Simulation summary

Compound & Space group & Method & Result \\
\hline
CsCr5Se8 & C2/m & DFT-r2SCAN & EFG V$_{zz}$ (Cs) 9.20 ×10²¹ V/m²; asymmetry parameter η of the Cs EFG tensor 0.56; magnitude of the Cs quadrupole coupling constant 0.763 MHz; highest Cs NQR frequency 0.158 MHz \\
Ta3Te2 & I4/mmm & r2SCAN+rVV10 & average QTAIM charge of Ta 0.47 e; average QTAIM charge of Te -0.70 e \\
AlPdGd & P$\bar{6}$2m, No. 189 & DFT-r2SCAN & J$_{s}$ 1.42 T; spin polarisation at the Fermi level 6 % \\
RuZnBa$_{2}$O$_{6}$ & Fm$\bar{3}$m, No. 225 & DFT-r2SCAN & mean Ba Bader volume 20.9 Å^3; mean Zn Bader volume 8.5 Å^3; mean Ru Bader volume 9.2 Å^3; mean O Bader volume 12.0 Å^3 \\
NbRb$_{2}$I$_{5}$Cl & I4mm, No. 107 & r2SCAN+rVV10 & energy separation to the next valence band of the same spin 0.44 eV \\
Rb3Ce3TiS8 & R-3m & r2SCAN+rVV10 & magnetic moment on the cerium atom 0.93 μ_B; magnetic moment on the titanium atom 0.17 μ_B \\
Nb6RuIr5 & C2/m & DFT-r2SCAN & spectral reflectance R(λ) at 450 nm 62 %; spectral reflectance R(λ) at 550 nm 59 %; spectral reflectance R(λ) at 633 nm 53 %; spectral reflectance R(λ) at 650 nm 52 % \\
In$_{2}$PtY$_{5}$ & Pbam, No. 55 & DFT-r2SCAN & N(E$_{F}$) including spin-orbit coupling 0.72 per eV per atom \\
AgPdHf & Cmcm, No. 63 & DFT-r2SCAN & C$_{abs}$/V of a small sphere in water (400–700 nm) 13 μm²/μm³; C$_{abs}$/V of a small sphere in water (700–1350 nm) 7.4 μm²/μm³ \\
Mn$_{2}$K$_{3}$Br$_{2}$Cl$_{5}$ & I4/mmm, No. 139 & r2SCAN+U+rVV10 & mean K Bader volume 22.2 Å^3; mean Mn Bader volume 11.0 Å^3; mean Br Bader volume 45.0 Å^3; mean Cl Bader volume 29.4 Å^3 \\
Al$_{9}$Rh$_{2}$Sc$_{3}$ & Immm, No. 71 & DFT-r2SCAN & interband part of Im ε(ω) at a photon energy of 0.5 eV 32; interband part of Im ε(ω) at a photon energy of 0.75 eV 39; interband part of Im ε(ω) at a photon energy of 1 eV 35; interband part of Im ε(ω) at a photon energy of 1.25 eV 37; interband part of Im ε(ω) at a photon energy of 1.5 eV 33; interband part of Im ε(ω) at a photon energy of 2 eV 22 \\
Ga$_{2}$ZnTa & I$\bar{4}$m2, No. 119 & DFT-r2SCAN & real part of the dielectric function at 633 nm 10; ε$_{2}$ at 633 nm 18 \\
GaLaSrO$_{4}$ & Cmcm, No. 63 & DFT-r2SCAN & electron effective mass along c 0.57 m_e; conduction-band effective mass along a 0.57 m_e; conduction-band effective mass along b 0.90 m_e \\
Bi$_{8}$Ag$_{3}$Sr$_{4}$ & P$\bar{4}$m2, No. 115 & r2SCAN+rVV10 & unscreened intraband plasma energy 4.07 eV; lowest unscreened intraband plasma energy over electric-field directions 2.11 eV; energy of the lowest-lying plasmon 12.36 eV; plasmonic quality factor −ε$_{1}$/ε$_{2}$ at 633 nm 1.4; solar energy absorption of an opaque layer 33 %; visible light transmittance of a 10 nm film 65 % \\
Ba2AlMoO6 & I4/mmm & r2SCAN+U & effective hole mass parallel to the ab plane 2.1 m_e; hole effective mass along the c axis 6.7 m_e \\
C$_{18}$H$_{24}$N$_{2}$O$_{4}$ & P$\bar{1}$, No. 2 & DFT-HSE06 & calculated E$_{g}$ 5.37 eV \\